DFT results

dimerized Ge(100) (2×1) fully covered by OH/H pairs, one per dimer, with the OH groups in line along one side of the row, surface Ge atom (bonded to 3 Ge, and to O of the adsorbate; 1.7 Å below the adsorbate-free surface's top heavy atom) beside reacted CO (turned into CHO2 (with OH from the slab, on Ge)), adsorbed at a surface density of 0.78 × 10¹⁴ per cm² by PBEsol ΔSCF on r2SCAN+rVV10 geometries (remark: a 3p hole stands in for the 3d one; other products may be lower) → Ge 3d5/2 binding energy (referenced to the vacuum level of the adsorbate-free surface, calibrated to one measured line) 34.50 eV, Ge 3d5/2 chemical shift referenced to the substrate's own Ge 3d5/2 line 0.63 eV